At the DFT-PBEsol level, orthorhombic NbVReMoB4 (Amm2) (under biaxial strain of -0.5% in the (100) plane) shows a computed E_gap of 0.00 eV.

According to DFT-HSE06, RbLiPtF6 (P312) has a computed E_gap of 5.02 eV.

At the DFT-r2SCAN level, monoclinic Ca4SbBr5 (C2/m) (-1.5% [010] uniaxial strain) shows a computed E_gap of 1.53 eV.

According to rev-vdW-DF2, orthorhombic TiSe5 (Cmcm) (under biaxial strain of +1.2% in the (010) plane) has a computed E_gap of 0.00 eV.

According to DFT (LDA), tetragonal Pd6SbTe2 (I4mm) (external pressure of 10 GPa) has a computed E_gap of 0.00 eV.

According to DFT-PBEsol, orthorhombic Hf7AlC2N2 (Pmm2) (external pressure of 8 GPa) has a computed E_gap of 0.00 eV.

At the DFT-r2SCAN level, monoclinic Sc2CuAgO4 (C2/m) shows a computed E_gap of 2.46 eV.

According to DFT (LDA), Cu3Ga2Sb (P4/mmm) has a computed E_gap of 0.00 eV.

According to DFT (LDA), hexagonal PdSe (P63/mmc) has a computed E_gap of 0.00 eV. Experimentally, PdSe (B34, P42/m) has a band gap of 0.2 eV (polycrystal, thermal gap, n-type).

At the rSCAN level, Cs2AgAuCl6 (I4/mmm) (+2.4% uniaxial strain along [001]) shows a computed E_gap of 0.70 eV.

At the rev-vdW-DF2 level, monoclinic ordered WGe0.5Sn1.5 (Cm) (under +6.75% shear between [010] and [001]) shows a computed E_gap of 0.00 eV.

At the MS2 level, trigonal PtAuAs2 (P-3m1) shows a computed E_gap of 0.00 eV.

According to DFT-HSE06, orthorhombic SrCu3InS4 (Ama2) has a computed E_gap of 1.93 eV.

At the DFT-PBEsol level, monoclinic MgCdScN (P21/m) (ordered Pm structure with 56% unlike-atom pairs) shows a computed E_gap of 0.00 eV.

According to DFT-HSE06, orthorhombic LaTaO4 (under +0.75% shear between [001] and [100]) has a computed E_gap of 4.97 eV.

According to DFT-PBEsol, monoclinic Hf2CoNiSi2Ge2 (Pm) (ordered Pm structure with 75% unlike-atom pairs) has a computed E_gap of 0.00 eV.